DFT results

r2SCAN meta-GGA gives interstitial H (charge +1) in amorphous Ga-Zn oxide (Ga:Zn = 2:1) (remark: not checked against measurements; a learned potential made the glass; with the core hole its sign may differ; some sites include a lasting rearrangement of the glass) a 1σ of the initial-state O 1s ΔBE across 32 sites (mean over non-OH O within 4 Å of the defect, vs. the same atoms without the defect) of 0.09 eV.

r2SCAN ΔSCF predicts that Al on Si's site next to B on Si's site in 4H-SiC in P63mc (4H polytype, charge 0, on the Si site with 4 C at 1.88 to 1.89 Å and the Si site with 4 C at 1.89 to 1.90 Å, atom: B with 3 C at 1.60 to 1.66 Å, part of the defect) (remark: such values missed their lab check, which had only other elements) has an initial-state term of ΔE_B(B 1s) (reference: B on the Si site, defect charge -1) of 0.63 eV.

HSE06 on r2SCAN geometries predicts that a Ga atom (bonded to 5 O at 1.90 to 2.00 Å) in a-Ga2O3 (defect-free, quenched sample 6) (remark: such values missed their lab check; a learned potential made the glass) has a ⁷¹Ga quadrupole coupling C_Q (eQV_zz/h) of 22.9 MHz.

r2SCAN+rVV10 on rescaled r2SCAN geometries gives Br bound to the Al vacancy in Ru2Al3 in I4/mmm, no. 139 (the lowest of the inequivalent Al sites, Br next to 5 Ru and 5 Al, including the vacancy's formation, Br taken from Br2 gas, removed Al referred to the pure element) (remark: not checked against measurements) a solution energy E_sol excluding zero-point energy of 3.30 eV and a solution energy including r2SCAN zero-point energy of 3.33 eV.

PBEsol on r2SCAN geometries gives the recoil ejection of Ir from the surface of bare Ir(111) (kick along the outward normal to the Ir atom, which has 9 Ir-Ir bonds to the surface and is outermost, 0.76 nm² cell at 0 K) (remark: the same calculation in r2SCAN missed its lab check on differences between elements' cohesive energies) an energy to remove a neutral Ir atom to infinity without relaxation of 10.39 eV.

r2SCAN ΔSCF on r2SCAN+rVV10 geometries predicts that a surface S atom (bonded to Zn, and to Ti of the adsorbate; accepting 2 H bonds from S; 0.1 Å below the adsorbate-free surface's top heavy atom) beside the adsorbed product of the step S-H* + TiCl4 → S-TiCl3* + HCl on sphalerite-type ZnS(110) with one H2S for each top-layer Zn, one third of them dissociated into SH and H (coverage 0.82 per nm²) (remark: its lab check passed, but had no case like this; the surface is metastable, as it has a lower form; the product may have lower forms) has a binding energy E_b of the sulfur 2p3/2 level with respect to the vacuum level of the surface without adsorbates (calibrated to one measured line) of 166.28 eV, a XPS chemical shift of S 2p3/2 from the substrate component of -0.09 eV, an initial-state term of ΔE_B(S 2p3/2) relative to the substrate line of -0.28 eV and a S 2p3/2 XPS shift due to final-state effects, measured from the substrate's own peak of 0.19 eV.

HSE06 on r2SCAN geometries gives a Ga atom (bonded to 4 O; 3.22 Å from the defect) at interstitial H (charge -1; as H on metal; nearest metals Ga at 1.6 Å, Ga at 2.7 Å, Ga at 3.2 Å, Ga at 3.2 Å and Zn at 3.4 Å) in amorphous Ga-Zn mixed oxide with a molar Ga-to-Zn ratio of 5:1 (remark: such values missed their lab check; a learned potential made the glass; usually not the lowest form at this charge; includes a lasting rearrangement of the glass) a ⁷¹Ga quadrupole coupling C_Q (eQV_zz/h) of 14.0 MHz.

HISS predicts that a H interstitial in cubic Sc2O3 (net spin 0 μB at charge +1 and 1 μB at charge 0) (remark: one charge is never the lowest (negative U); one vibration describes it poorly; from an extrapolated curve; such values missed their lab check) has a S_HR in charge state 0, from the geometry of charge state +1 of 59.

r2SCAN meta-GGA predicts that an O-on-N substitution neighboring a Sn-on-Ga substitution in wurtzite GaN (in its lowest form at each charge) (remark: not checked against measurements) has a P_min (q = 0), lowest principal value of the elastic dipole tensor P_ij (P > 0 for expansion) of 9.8 eV, an intermediate eigenvalue of the elastic dipole tensor in charge state 0 (positive for lattice expansion) of 9.9 eV and a largest principal value of the elastic dipole tensor in charge state 0 (positive for lattice expansion) of 17.6 eV.

LAK on r2SCAN geometries predicts that an O atom (bonded to 2 In and 1 Ga; 3.44 Å from the defect) at an O vacancy (charge 0; the missing O was bonded to 2 In, 1 Ga and 1 Zn; nearest metals In at 1.7 Å, In at 1.9 Å, Zn at 2.6 Å, Ga at 3.2 Å and Ga at 3.3 Å) in amorphous In-Ga-Zn oxide (In:Ga:Zn = 5:1:3) (remark: such values missed their lab check; a learned potential made the glass) has a nuclear quadrupole coupling constant C_Q of ¹⁷O of 4.46 MHz.

r2SCAN-D4/SMD//B3LYP-D4 predicts that aqueous Si–N hydrolysis of the SiF3-NHSiH3 cluster model of SiN_x with water as the attacking species (4 further explicit waters, in pure water, associative path) (remark: this method missed its lab check) has a complexation free energy at 25 °C (reactant complex minus separated reactants) of 19.5 kJ mol⁻¹, a ΔG(INT1, adduct) at 25 °C relative to separated reactants of 1.0 kJ mol⁻¹, a free energy of intermediate 2 (an adduct) with respect to the isolated reactants at 25 °C of -2.9 kJ mol⁻¹, a relative Gibbs energy of the third transition state (hydrogen transfer, 25 °C, separated reactants = 0) of -3.0 kJ mol⁻¹, a Gibbs free energy change for forming the third intermediate (adduct) from the isolated reactants at 25 °C of -16.1 kJ mol⁻¹ and a free energy of the product complex with respect to the isolated reactants at 25 °C of -48.9 kJ mol⁻¹.

r2SCAN+rVV10 predicts that non-polar orthorhombic (Pbcn) Hf0.75Zr0.25O2 with Gd on 6.25% of the cation sites and compensating vacancies on 1.56% of the O sites (stress-free, one quasi-random Hf23Zr7Gd2O63 cell) has a volume per cation of 36.87 Å³.

HSE06 hybrid DFT gives H interstitial close to the Ge(111)/GeO2 interface (2.2 Å into the amorphous GeO2 from interface 1, bonded to 1 O at charge +1, bonded to 1 O at charge -1) (remark: one site in one model; the H stays a proton, with its electrons on the stack's own atoms; this method missed its lab check) an effective electron correlation energy, U_eff, of the defect in charge state 0 of -0.28 eV.

LC-ωPBE-D3(BJ)/SMD//B3LYP-D4 gives the Nb-O bond-breaking step in wet etching of Nb2O5 (modeled by the NbO(OH)2-ONbO(OH)2 cluster) by liquid water (3 further explicit waters, in pure water, hydrolysis) (remark: this method missed its lab check; includes the metal's uptake of water; the metal may hold too few waters; forms with a further bridge, which can be much lower, were left out) a complexation free energy at 25 °C (reactant complex minus separated reactants) of -32.4 kJ mol⁻¹, a relative Gibbs free energy of the Nb–O cleavage TS at 25 °C (separated reactants = 0) of 6.9 kJ mol⁻¹ and a free energy of the product complex with respect to the isolated reactants at 25 °C of -4.8 kJ mol⁻¹.

optB86b-vdW on r2SCAN geometries gives solute Rh atoms in Ag in Fm-3m, no. 225 (remark: the same calculation in r2SCAN missed its lab check on differences between solutes) an activation energy for vacancy-mediated diffusion at equilibrium, referenced to the most stable site of 2.20 eV.

r2SCAN on HSE06 geometries gives Pt on Si's site next to Sn on Si's site in diamond cubic Si in Fd-3m (charge +1, spin 1/2, about Cs symmetry, nucleus: Sn with 3 Si at 2.55 to 2.56 Å and 1 Pt at 2.59 Å, part of the defect, 3.92 Å from the atom with the most spin) (remark: the isotropic part lacks core polarization) a ¹¹⁹Sn isotropic hyperfine parameter of 110 MHz and an A_dip(¹¹⁹Sn) (A∥ = A_iso + 2A_dip) of -5.69 MHz.